First-principles data

RPBE//r2SCAN+rVV10 run on clean adatom-covered Si(111)-(2×2) surface, reaction AsCl3(g) → AsCl2* + Cl* (dissociative adsorption; AsCl2 goes to the Si rest atom and Cl to the Si adatom) at an adatom and the nearest rest atom (bare Si and bare Si), surface cell area 1.54 nm² (remark: not checked against measurements) finished: E_ads of the unreacted molecule (negative = bound) = 0.00 eV, reaction energy from separated reactants to product = -1.90 eV
ωB97M-V/SMD//B3LYP-D4 with no outer waters run on solution equilibrium [Rh(H2O)6]^3+ + C2H7NO <=> [Rh(C2H7NO)(H2O)4]^3+ + 2 H2O with water as the solvent, ligand, in any protonation state: ethanolamine (remark: this method missed its lab check; the method's mean absolute error on like measurements is 9.3 log units; a structure keeps a stray imaginary mode) finished: log K for binding at 25 °C = 18.2, standard Gibbs free energy of reaction at 25 °C = -103.8 kJ/mol